DFT results

## hydrogenated a-Si containing 10 atomic percent hydrogen (represented by H$_{12}$Si$_{108}$), reaction Si-H + HF → Si-F + H2 of one molecule with one Si-H bond, at one 1.49 Å bond picked as typical, with the attacked Si bonded to 2 H and 2 Si, and the leaving H to 1 Si
PBE0-D3(BJ) on r2SCAN+rVV10 geometries results
remark: the same calculation in r2SCAN+rVV10 missed its lab check on reaction energies; a learned potential made the glass; some cells of the glass have a lower form
reaction energy (from the free gas and the empty glass, with the by-product removed to the gas, negative if favourable): -0.77 eV

## CH$_3$CH$_2$O* on Ru(0001) at an EtCp precoverage of 1.9 nm⁻², 1.59 nm² of surface per periodic cell
rev-vdW-DF2 results
net Bader charge on the adsorbate: -0.53 e
work function change on adsorption: -0.22 eV
highest harmonic wavenumber of the adsorbate: 2999 cm-1

## MgCl$_2$(s) (space group R-3m), etch reaction MgCl2(s) + 2 PMe3(g) → MgCl2(PMe3)2(g)
RPBE//r2SCAN+rVV10 results
remark: only r2SCAN+rVV10 has a lab check's verdict
overall reaction energy per atom removed: 0.04 eV

## amorphous SiO$_2$ with a surface Si-CH$_3$ density of 4.1 nm⁻², O atom (in CH2O2; bonded to H and C) of reacted HCOOH (turned into C2H5O2 (with CH3 from the slab, on Si)), at a coverage of 0.69/nm²
r2SCAN ΔSCF on r2SCAN+rVV10 geometries results
remark: not checked against measurements; one small patch, and a learned potential made the glass; other products may be lower
core-level O 1s binding-energy shift (relative to O bonded to H and C in gaseous HCOOH): -2.56 eV
initial-state part of the O 1s shift (relative to O bonded to H and C in gaseous HCOOH): -1.37 eV
final-state (screening) part of the O 1s shift (relative to O bonded to H and C in gaseous HCOOH): -1.19 eV